Simulation summary

Calculations on barium ruthenium germanide (BaRu2Ge2) (Fddd) with PBEsol yield a volume of 21.0 Å³/atom. With MACE-MPA-0 (machine-learned potential), we obtain for barium chromium nitride (Ba3CrN3) (Cmcm) (remark: without LO-TO splitting) a top optical phonon of 731 cm-1. With PBEsol, we obtain for scandium germanide (Sc2Ge3) (Immm) a volume of 18.4 Å³/atom. Calculations on the Ba-Mg compound Ba5Mg6 (P-6m2) with PET-OMat-S (machine-learned potential) yield a lowest optical phonon at the zone centre (negative if imaginary) of 23.71 cm⁻¹. Calculations on hafnium zirconium titanium telluride (HfZr2TiTe8) (P2/m) (pressure: 2 GPa) with LDA yield a density of states within about 0.4 eV of the Fermi level of 0.407 states/eV per atom. Calculations on C6Si3TaTi2 (P3m1) with r2SCAN yield a calculated band gap of 0.00 eV. Calculations on the Ca-Sn-Bi compound CaSn2Bi2 (R-3m) with PET-OMAD-S (machine-learned potential) yield a volume of 31.5 Å³/atom. Calculations on iron zinc gallium nitride (Fe4ZnGaN2) (P-6m2) with PBEsol (remark: doubtful: it relaxed to a cell whose proportions differ from the given one's by over 8%) yield a density of states within about 0.2 eV of the Fermi level of 0.728 states/eV per atom, a spin polarisation near the Fermi level of -29.19 % and a largest spin moment on one atom of 0.752 μB.